Computed values

We ran PET-OMat-S (machine-learned potential) on MnNi₂ in C2/m and found that its shear modulus (Hill average) is 104.8 GPa, its Young's modulus (Hill average) is 283.1 GPa, its Poisson's ratio (Hill average) is 0.350, its longitudinal speed of sound in a polycrystal is 7.133 km/s, its transverse speed of sound in a polycrystal is 3.428 km/s and its elastic Debye temperature is 520.9 K.
When TaV₂Ni₆Hg₃ in Cmmm (on the lattice of TaV2Ni6Zn3) is calculated with PET-OMat-S (machine-learned potential), the shear modulus (Hill average) is 81.42 GPa, the Young's modulus (Hill average) is 224.2 GPa, the Poisson's ratio (Hill average) is 0.377, the longitudinal speed of sound in a polycrystal is 5.457 km/s, the transverse speed of sound in a polycrystal is 2.428 km/s and the elastic Debye temperature is 352.5 K.